Computed values

[mBEEF] Ga2AlNAs2(010) surface (Cm), thickness t = 5.6 Å: electron affinity χ = 4.51 eV
[r2SCAN+rVV10] ordered Cd0.75Zn0.25Te(110) surface (Pmc21), thickness t = 8.6 Å: electron affinity χ = 3.65 eV
[PBEsol] Pb4SnS3Se2(100) surface (Imm2), thickness t = 8.4 Å: electron affinity χ = 3.70 eV
[HSE06] KBiSe2(11-20) surface (R3m), thickness t = 4.2 Å: electron affinity χ = 2.16 eV